1. PbCdS2 (R-3m): HSE06 with spin-orbit coupling difference between the direct and fundamental band gaps (HSE06+SOC) 0.17 eV, SOC-induced band gap narrowing (HSE06) 0.15 eV
2. LiOs₂ (P-3m1): DFT-r2SCAN atomic volume 14.3 Å³/atom
3. Zr₂NiAs₂ (P6₃/mmc): DFT-PBE E_form -1.03 eV atom⁻¹
4. Li₂HfTeO₆ (R3): r2SCAN+D3 magnetic moment 0.00 μB/atom